First-principles data

* LaNiGe (space group P4/nmm), (100) surface, 10.5 Å film: DFT (PBEsol) E_vac − E_F 2.9 eV
* intermetallic Hf2CoAu(010) slab (space group P21/m), thickness t = 8.3 Å: DFT-LDA E_vac − E_F 3.9 eV
* Pt2Pd5 (space group C2/m), (001) surface, 6.1 Å film: r2SCAN+SOC E_vac − E_F 4.8 eV
* YbHg2, (11-20) film, about 10 Å thick: DFT (PBEsol) E_vac − E_F 3.9 eV
* intermetallic Ta5Ru6Pt(001) slab (space group Immm), thickness t = 6.3 Å: r2SCAN+SOC E_vac − E_F 4.8 eV
* vanadium germanide V7Ge (space group I4/mmm), (100) face, thickness t = 10.5 Å: HSE06 hybrid DFT E_vac − E_F 4.6 eV
* intermetallic Sr8Ag(001) slab (space group I4/mmm), thickness t = 8.8 Å: r2SCAN meta-GGA (remark: doubtful: the k-mesh, or the interpolation on it, may be too coarse) E_vac − E_F 2.6 eV
* NbVB (space group I4/mmm), (100) surface, 4.9 Å film: r2SCAN+D3(BJ) E_vac − E_F 4.0 eV
* intermetallic ScZrBi, film, in (001) orientation,, film thickness ~8 Å, plane indexed on the ordered lattice, Hf replacing the outermost Sc atoms: HSE06 hybrid DFT E_vac − E_F 3.4 eV
* Sr2Ni4GeSi(10-10) slab (space group P-3m1), thickness t = 10.5 Å: r2SCAN meta-GGA E_vac − E_F 3.3 eV
* intermetallic In2CuAu3Sn3(11-20) slab (space group P3m1), thickness t = 6.9 Å: DFT (PBEsol) E_vac − E_F 4.4 eV
* scandium manganese germanide ScMnGe (space group I4/mmm), (001) face, thickness t = 20.1 Å: HSE06 hybrid DFT (remark: doubtful: the cells may be in different spin or electronic states, so their differences needn't come from the stated change) E_vac − E_F 2.8 eV
* barium aluminum silicide BaAl2Si2 (space group I4/mmm), (101) face, thickness t = 16.0 Å: DFT (PBEsol) E_vac − E_F 4.2 eV
* Au3SbBi2, film, in (100) orientation,, ~14 Å thick ({11-20} of the parent hexagonal lattice), outermost Bi replaced by Pb: HSE06 hybrid DFT (remark: doubtful: this k-mesh is coarse for a metal) E_vac − E_F 3.9 eV
* Cu5In (space group Cmmm), (100) surface, 3.8 Å film: r2SCAN+SOC E_vac − E_F 4.4 eV
* Ti3VCN3 (space group R3m), (11-20) surface, 5.9 Å film: DFT (PBEsol) E_vac − E_F 3.7 eV